Simulation summary

DFT-PBEsol gives cubic ordered KTa0.5Nb0.5O3 (space group No. 225) a total-energy difference E − E_P4mm of 1.37 meV/atom. DFT-PBEsol predicts that bcc iron (space group No. 229) has a density of states within about 0.2 eV of the Fermi energy of 0.939 states/eV per atom, a mean Fermi speed of 4.112 10⁵ m/s, a spin polarisation in the vicinity of the Fermi level of 46.69 %, a Voigt–Reuss–Hill shear modulus of 101.9 GPa, an aggregate Young's modulus Y (VRH) of 265.4 GPa and an elastic stiffness c11 of 320.6 GPa. In experiments on Fe (Im-3m), the shear modulus is 84 GPa (α, bcc), the Young's modulus is 211.4 GPa (bcc) and the C11 is 242 GPa (α, single crystal, 293 K, ultrasonic). rev-vdW-DF2 gives monoclinic ordered GeS0.5Se0.25Te0.25 (space group No. 6) a directionally averaged hole effective mass (harmonic mean) of 0.537 m₀. DFT (LDA) predicts that orthorhombic ordered Cu2Sb0.25As0.75 (space group No. 38) (+1% biaxial strain in the (010) plane) has a density of states within about 0.4 eV of the Fermi energy of 0.320 states/eV per atom.